| Compound | Case | Functional | Remark | E_seg at the most stable site (reference: most stable site in bulk Cu, negative = bound) [eV] |
|---|---|---|---|---|
| Al in the Σ = 5 (310) symmetric tilt boundary of fcc Cu, tilt axis [001] | segregant areal density 1.24 nm^-2 | RPBE | the same calculation in r2SCAN missed its lab check | -0.10 |